Calculated properties

## Cd2P3I in C2/c
PBE+D3(BJ) results
remark: doubtful: it includes the strain energy of another functional's geometry
ΔE$_{f}$: -0.3 eV per atom

## In$_{3}$Ga$_{3}$AsPSb$_{4}$ in #8
MACE-MPA-0+D3(BJ) (machine-learned potential) results
ΔE$_{f}$: -0.1 eV per atom

## ZrSn$_{3}$Se$_{8}$ in #164
optB88-vdW results
ΔE$_{f}$: -0.5 eV per atom

## HfTi$_{2}$N$_{3}$ in #139
PET-OMAD-S (machine-learned potential) results
ΔE$_{f}$: -1.9 eV per atom

## Al$_{3}$InGa$_{2}$P$_{2}$Sb$_{4}$ in #5
r²SCAN results
ΔE$_{f}$: -0.3 eV per atom

## B2 CoGa in Pm-3m
MACE-MPA-0 (machine-learned potential) results
ΔE$_{f}$: -0.3 eV per atom
experiment: formation enthalpy = -71 kJ/mol (B2)

## ThSe3 in P21/m
LDA results
ΔE$_{f}$: -1.3 eV per atom

## Hf$_{2}$NbCN$_{2}$ in #25
revPBE results
remark: doubtful: it includes the strain energy of another functional's geometry
ΔE$_{f}$: -1.3 eV per atom

## Ti$_{2}$MnFe$_{9}$N$_{3}$ in #164
MACE-MPA-0 (machine-learned potential) results
ΔE$_{f}$: -0.2 eV per atom

## GaAlSe$_{3}$ in #155
GGA-PBE results
ΔE$_{f}$: -0.6 eV per atom

## ordered Zn$_{0.25}$Hg$_{0.75}$S in #215
WC results
remark: doubtful: it includes the strain energy of another functional's geometry
ΔE$_{f}$: -0.3 eV per atom

## MoReS$_{4}$ in #8, nanosheet, thickness 1 layer
GGA-PBE results
remark: doubtful: it includes the strain energy of another functional's geometry
ΔE$_{f}$: -0.6 eV per atom

## SnSTe in #156
PET-MAD-S 1.6 (machine-learned potential) results
remark: doubtful: it includes the strain energy of another functional's geometry
ΔE$_{f}$: -0.2 eV per atom

## In5N4As in Imm2
GGA-PBE results
ΔE$_{f}$: 0.1 eV per atom

## AlTaO$_{4}$ in #12
LDA results
remark: doubtful: it includes the strain energy of another functional's geometry
ΔE$_{f}$: -3.3 eV per atom

## TiSnPtSe$_{6}$ in #8
r²SCAN results
remark: doubtful: it includes the strain energy of another functional's geometry
ΔE$_{f}$: -0.7 eV per atom

## Mg3Br4Cl2, sheet
rev-vdW-DF2 results
ΔE$_{f}$: -1.7 eV per atom

## TiSn$_{3}$S$_{4}$Te$_{3}$Se in #8
PET-OMat-S (machine-learned potential) results
ΔE$_{f}$: -0.4 eV per atom

## ordered Sn$_{0.75}$Ge$_{0.25}$O$_{2}$ in #121
GGA-PBEsol results
ΔE$_{f}$: -1.7 eV per atom

## FeCoPtNi in #6
WC results
remark: doubtful: it includes the strain energy of another functional's geometry
ΔE$_{f}$: 0.0 eV per atom

## CoFe in Pm-3m
PBE+D2 results
remark: doubtful: it includes the strain energy of another functional's geometry
ΔE$_{f}$: 0.0 eV per atom

## BaSrH$_{3}$NO$_{6}$ in #174
GGA-PBE results
ΔE$_{f}$: -1.6 eV per atom

## PdPt$_{3}$S$_{4}$ in #69
r²SCAN+rVV10 results
ΔE$_{f}$: -0.6 eV per atom

## CuSnO$_{2}$ in #99
PBE+D3(BJ) results
ΔE$_{f}$: -0.8 eV per atom